Simulation summary

| Crystal | Space group | Theory | Remark | Result |
|---|---|---|---|---|
| YAlCO | P63mc | DFT-LDA | - | average high-frequency dielectric constant 7.593; directionally averaged long-wavelength refractive index 2.756; linear birefringence (e-ray index minus o-ray index) -0.388 |
| CsNa2TaSe3S | Cm | GGA-PBEsol | - | average high-frequency dielectric constant 4.348; directionally averaged long-wavelength refractive index 2.085 |
| CaB2SiO6 | R-3 | GGA-PBEsol | - | average high-frequency dielectric constant 3.178; directionally averaged long-wavelength refractive index 1.783 |
| Cd3Zn2S3Te2 | I-4m2 | N12 | doubtful | average high-frequency dielectric constant 7.185; directionally averaged long-wavelength refractive index 2.680 |